Zr2Si3C5 (No. 119) by MACE-MPA-0 (machine-learned potential) → frequency of the lowest Γ-point optical mode (negative values denote imaginary frequencies) 70.78 cm-1
Ga3InP4 (No. 25) by r²SCAN → frequency of the lowest Γ-point optical mode (negative values denote imaginary frequencies) 75.21 cm-1, orientation-averaged phonon thermal conductivity at room temperature 48.73 W/m-K, average κ_L at room temperature (isotopically pure) 50.83 W/m-K
Ga3NAs2 (P3m1) by PET-OMat-S (machine-learned potential) → frequency of the lowest Γ-point optical mode (negative values denote imaginary frequencies) 50.35 cm-1
AgLiPtSb (No. 216), on the lattice of PtPdAgSb by HSE06 → frequency of the lowest Γ-point optical mode (negative values denote imaginary frequencies) 96.46 cm-1
nickel monosilicide (No. 59), +3.38% shear strain between [001] and [010] by PBEsol → frequency of the lowest Γ-point optical mode (negative values denote imaginary frequencies) 181.9 cm-1
Zn3Cd2S2Te3 (No. 160), +2.4% biaxial strain in the (0001) plane, other dimensions held by Stillinger-Weber (force field) → frequency of the lowest Γ-point optical mode (negative values denote imaginary frequencies) 36.71 cm-1
ZnIn5 (No. 65) by PBEsol → frequency of the lowest Γ-point optical mode (negative values denote imaginary frequencies) 18.05 cm-1
Sr2CsO6I (No. 148) by r2SCAN+D4 → frequency of the lowest Γ-point optical mode (negative values denote imaginary frequencies) 52.01 cm-1, direction-averaged optical dielectric constant 3.085, direction-averaged n(0) 1.756, birefringence Δn (n_e − n_o) 0.013